Rb2HgFeBr6 in C2/m; r2SCAN+U+rVV10; absolute local spin moment on Fe including SOC 3.60 μ_B
monoclinic thallium manganese hafnium selenide Tl$_3$Mn$_2$HfSe$_6$ in C2/m, monoclinic; r2SCAN+rVV10; absolute local spin moment on Mn including SOC 4.26 μ_B; net spin moment with SOC 9.14 μB per formula unit
tetragonal LaCeAg$_2$O$_2$Te$_2$ in P4mm, tetragonal; r2SCAN; absolute local spin moment on Ce including SOC 0.89 μ_B
hexagonal hafnium iron boride HfFe$_4$B in P6/mmm, hexagonal; r2SCAN; absolute local spin moment on Hf including SOC 0.42 μ_B; net spin moment with SOC 7.85 μB per formula unit
tetragonal Sr$_2$GdCu$_2$IrO$_8$ in P4/mmm, tetragonal; r2SCAN; absolute local spin moment on Gd including SOC 6.86 μ_B; absolute local spin moment on Cu including SOC 0.47 μ_B
TlGa2UBr8 in #10; r2SCAN+rVV10; absolute local spin moment on U including SOC 1.20 μ_B
Tl3Ca2UTe6 in #12; r2SCAN+rVV10; absolute local spin moment on U including SOC 1.58 μ_B
FeInUSe3 in Cmcm; r2SCAN+rVV10; absolute local spin moment on Fe including SOC 3.11 μ_B; absolute local spin moment on U including SOC 2.04 μ_B; net spin moment with SOC 1.10 μB per formula unit
rhombohedral sodium silver plutonium chloride NaAg$_2$PuCl$_6$ in R-3, rhombohedral; r2SCAN+U; absolute local spin moment on Pu including SOC 4.56 μ_B; net spin moment with SOC 4.86 μB per formula unit
Sr2Mn2SnO8 in C2/m; r2SCAN+U; absolute local spin moment on Mn including SOC 2.63 μ_B
Ba2LaNpS6 in P21/c; r2SCAN+rVV10; absolute local spin moment on Np including SOC 2.13 μ_B
NaAuUTe3 in Cmcm; r2SCAN+rVV10; absolute local spin moment on U including SOC 2.07 μ_B
orthorhombic La-Y-Sn compound LaY$_2$Sn in Cmcm, orthorhombic; r2SCAN; absolute local spin moment on La including SOC 0.26 μ_B; net spin moment with SOC 1.02 μB per formula unit
rhombohedral cesium cobalt plutonium chloride CsCo$_2$PuCl$_8$ in R32, rhombohedral; r2SCAN+U; absolute local spin moment on Co including SOC 2.55 μ_B; absolute local spin moment on Pu including SOC 4.58 μ_B; net spin moment with SOC 1.12 μB per formula unit
triclinic AuSb$_2$F$_{12}$ in P-1, triclinic; r2SCAN+rVV10; absolute local spin moment on Au including SOC 0.59 μ_B
Ba3InCmS6 in R-3c; r2SCAN+rVV10; abs(m$_s$) on Cm (SOC) 6.53 μ_B
cubic Mn-Ir-Zn compound MnIrZn$_2$ in Fm-3m, cubic; r2SCAN; absolute local spin moment on Mn including SOC 3.84 μ_B
rhombohedral FrCmTe$_2$ in R-3m, rhombohedral; r2SCAN+rVV10; abs(m$_s$) on Cm (SOC) 6.69 μ_B
monoclinic cesium lithium plutonium bromide CsLiPuBr$_5$ in C2/c, monoclinic; r2SCAN+U; absolute local spin moment on Pu including SOC 4.66 μ_B; net spin moment with SOC 4.86 μB per formula unit
trigonal lead cadmium nickel fluoride PbCdNiF$_6$ in P-31c, trigonal; r2SCAN+U; absolute local spin moment on Ni including SOC 1.75 μ_B
orthorhombic lithium chromium uranium selenide LiCrUSe$_4$ in Imma, orthorhombic; r2SCAN; absolute local spin moment on Cr including SOC 3.00 μ_B; absolute local spin moment on U including SOC 1.91 μ_B; net spin moment with SOC 4.92 μB per formula unit
hexagonal scandium iodide ScI$_2$ in P6$_3$mc, hexagonal; r2SCAN+rVV10; absolute local spin moment on Sc including SOC 0.50 μ_B; net spin moment with SOC 0.75 μB per formula unit
Tl3UCl6 in P21/c; r2SCAN+U; absolute local spin moment on U including SOC 2.60 μ_B; net spin moment with SOC 2.90 μB per formula unit
cubic Ni-Rh-Cu-Sn compound NiRhCuSn in F-43m, cubic; r2SCAN; absolute local spin moment on Ni including SOC 0.19 μ_B; net spin moment with SOC 0.29 μB per formula unit